Computed values

Within GGA-PBEsol, La5Sn2O12 (C2/m) is found to have a density of states N(E) averaged over approximately E_F ± 0.4 eV of 0.837 states/eV per atom.
Pb₃SnS₄ (lead tin sulfide) (C2/c, #15) (-1.5% uniaxial strain parallel to [001]) was studied in HSE06 hybrid DFT (remark: doubtful: two programs disagree under PBEsol), where its cell length a equals 14.61 Å.